AuMnNiPd in I4̄m2, no. 119, Ag-on-Ni substitution, sublattice concentration 1/8 | AM05 (remark: doubtful) | net spin magnetic moment per cell: 0.501 Bohr magnetons
CaP2O4H4 in C2/c, Cl substituting for O (2-fold site), 1 in 16 | LDA | net spin magnetic moment per cell: 1 Bohr magnetons | maximum atom-resolved spin moment: 0.442 Bohr magnetons